Computed values

zinc telluride | DFT-PBEsol | orientationally averaged effective hole mass (harmonic average): 0.184 m₀ | isotropic shear modulus μ (Hill approximation): 24.16 GPa | VRH-averaged elastic modulus E: 62.76 GPa | elastic constant C$_{11}$: 72.97 GPa | elastic constant C$_{12}$: 41.63 GPa; vs experiment: hole mass = 0.6 m_e (zinc blende, single value), shear modulus = 23.5 GPa, Young's modulus = 64 GPa (zincblende, isotropic polycrystal average), C11 = 72.2 GPa (cubic), C12 = 40.7 GPa (300 K)
lead magnesium tungstate (Fm$\bar{3}$m), on the lattice of Ba2MgWO6 | DFT-PBEsol (remark: doubtful) | orientationally averaged effective hole mass (harmonic average): 0.766 m₀
β-cristobalite-type germanium oxide (I$\bar{4}$2d) | DFT (LDA) (remark: doubtful) | orientationally averaged effective hole mass (harmonic average): 2.583 m₀
HgBe$_{2}$S$_{3}$ (P3m1) | WC | orientationally averaged effective hole mass (harmonic average): 0.522 m₀
cadmium telluride, +2.4% biaxial strain in the (001) plane, other dimensions held | DFT-PBEsol | orientationally averaged effective hole mass (harmonic average): 0.114 m₀ | ΔE vs. the undeformed cell: 9.670 meV/atom | average in-plane normal stress (+ tensile, − compressive): 1.897 GPa; vs experiment: unstrained CdTe (zincblende, F-43m): hole mass = 0.66 m_e (77 K)
BaMg$_{2}$Sb$_{2}$ (P$\bar{3}$m1) | DFT-PBEsol | orientationally averaged effective hole mass (harmonic average): 0.224 m₀
zinc-blende ZnS, +2% uniaxial strain along [110] | PBE+D4+U | orientationally averaged effective hole mass (harmonic average): 0.407 m₀ | ΔE vs. the undeformed cell: 2.019 meV/atom | uniaxial stress σ (positive in tension): 1.811 GPa; vs experiment: unstrained ZnS (zincblende, F-43m): hole mass = 0.59 m_e (300 K)
smithsonite (zinc carbonate) (R$\bar{3}$c) | DFT-PBE | orientationally averaged effective hole mass (harmonic average): 1.752 m₀
ScInN$_{2}$ (R$\bar{3}$m) | DFT (r2SCAN) | orientationally averaged effective hole mass (harmonic average): 0.423 m₀
HfSiC$_{2}$ (R3m) | DFT (LDA) (remark: doubtful) | orientationally averaged effective hole mass (harmonic average): 1.204 m₀
GaAl2N3 (I-4m2) | DFT-PBEsol | orientationally averaged effective hole mass (harmonic average): 0.570 m₀
cuprite dicopper oxide, -0.5% biaxial strain in the (001) plane | SCAN | orientationally averaged effective hole mass (harmonic average): 0.430 m₀ | ΔE vs. the undeformed cell: 0.043 meV/atom | average in-plane normal stress (+ tensile, − compressive): -0.090 GPa; vs experiment: unstrained Cu2O (Pn-3m): hole mass = 0.7 m_e
rutile SnO2 (P42/mnm) | AM05 | orientationally averaged effective hole mass (harmonic average): 1.405 m₀
LaNbS$_{4}$ (C2/c) | DFT-PBEsol (remark: doubtful) | orientationally averaged effective hole mass (harmonic average): 0.393 m₀
KLaS2 (R-3m), at 4.5 GPa | TPSS | orientationally averaged effective hole mass (harmonic average): 0.724 m₀
In2S3 (R-3c) | DFT-PBEsol | orientationally averaged effective hole mass (harmonic average): 0.678 m₀ | isotropic shear modulus μ (Hill approximation): 24.84 GPa | VRH-averaged elastic modulus E: 67.52 GPa | elastic constant C$_{11}$: 126.1 GPa | elastic constant C$_{12}$: 73.33 GPa
aluminum nitride, -2% biaxial strain in the (0001) plane | DFT (LDA) | orientationally averaged effective hole mass (harmonic average): 0.873 m₀
GaAlP2 (P-4m2), +2% biaxial strain in the (001) plane | DFT (r2SCAN) | orientationally averaged effective hole mass (harmonic average): 0.312 m₀ | ΔE vs. the undeformed cell: 6.902 meV/atom | average in-plane normal stress (+ tensile, − compressive): 2.729 GPa
β-cristobalite silicon dioxide (I$\bar{4}$2d), at 8 GPa | DFT (r2SCAN) (remark: doubtful) | orientationally averaged effective hole mass (harmonic average): 4.875 m₀
cubic antiperovskite K$_{3}$BrO | GLLB-SC | orientationally averaged effective hole mass (harmonic average): 1.644 m₀
zinc-blende aluminium phosphide | DFT (LDA) | orientationally averaged effective hole mass (harmonic average): 0.346 m₀
LiBaAs (P-6m2), at 1 GPa | WC | orientationally averaged effective hole mass (harmonic average): 0.125 m₀
c-boron nitride, +1% biaxial strain in the (111) plane, other dimensions held | DFT-PBEsol | orientationally averaged effective hole mass (harmonic average): 0.521 m₀ | ΔE vs. the undeformed cell: 3.791 meV/atom | average in-plane normal stress (+ tensile, − compressive): 10.26 GPa
KNaTe (P4/nmm) | r2SCAN+D3(BJ) | orientationally averaged effective hole mass (harmonic average): 0.794 m₀ | isotropic shear modulus μ (Hill approximation): 10.66 GPa | VRH-averaged elastic modulus E: 27.08 GPa | elastic constant C$_{11}$: 36.83 GPa | elastic constant C$_{12}$: 6.82 GPa
B$_{3}$Sb$_{2}$As (Imm2) | DFT (r2SCAN) | orientationally averaged effective hole mass (harmonic average): 0.204 m₀
rubidium indium diselenide (R$\bar{3}$m) | WC | orientationally averaged effective hole mass (harmonic average): 0.529 m₀
monoclinic ZrO2 (P21/c) | DFT (LDA) (remark: doubtful) | orientationally averaged effective hole mass (harmonic average): 2.325 m₀
zinc-blende ZnSe (F-43m), at 0.5 GPa | DFT-PBE | orientationally averaged effective hole mass (harmonic average): 0.220 m₀; vs experiment: ZnSe (zincblende, F-43m) at ambient pressure: hole mass = 0.6 m_e (300 K)
PbF2 (Fm-3m) | RPBE (remark: doubtful) | orientationally averaged effective hole mass (harmonic average): 2.646 m₀
MgZnTe$_{2}$ (P$\bar{4}$m2) | WC | orientationally averaged effective hole mass (harmonic average): 0.278 m₀
mercury gallium selenide (I$\bar{4}$), on the lattice of HgGa2S4 | DFT-PBEsol | orientationally averaged effective hole mass (harmonic average): 0.181 m₀
antifluorite rubidium selenide (Fm$\bar{3}$m), -2.25% biaxial strain in the (001) plane | DFT-PBEsol (remark: doubtful) | orientationally averaged effective hole mass (harmonic average): 2.155 m₀